{"formula": "Cd₄HgS₃Te₂", "sg": "No. 8", "xc": "r²SCAN", "calculated band gap [eV]": 0.57}
{"formula": "Au3Sb2", "sg": "R-3m", "case": "(11-20) surface, 7.9 Å film", "xc": "HSE", "calculated band gap [eV]": 0.00}